{"compound": "Si dangling bond (backed by three Si) with added S near the interface of SiO2 on Si0.75Ge0.25(001) strained to Si", "system": "0.8 Å from interface 2 on the Si0.75Ge0.25 side", "method": "DFT-HSE06", "remark": "one site in one model; a lower structure may be missing; the passivant also bonds to other atoms; the defect moves or rebonds away from this site; a nearby site is lower; this method missed its lab check", "Fermi level position above the Si0.75Ge0.25 VBM where the stable charge state changes between +1 and 0 [eV]": 0.22}